DFT results

crystal & space group & functional & result \\
\hline
Ca3Ti2O7 & Cmc21 & r²SCAN & O rms displacement from equilibrium along a, ⟨u_a²⟩^(1/2), at 298 K 0.081 Å; rms displacement of O along the b axis at 298 K 0.084 Å; u_rms of O along c at 298 K 0.087 Å \\
MnPtSnO6 & P42nm, no. 102 & r²SCAN+U & u_rms of Mn along c at 298 K 0.047 Å; root-mean-square displacement of manganese perpendicular to the c axis at 298 K 0.054 Å; u_rms of Pt along c at 298 K 0.042 Å; root-mean-square displacement of platinum perpendicular to the c axis at 298 K 0.047 Å; u_rms of Sn along c at 298 K 0.047 Å; root-mean-square displacement of tin perpendicular to the c axis at 298 K 0.056 Å \\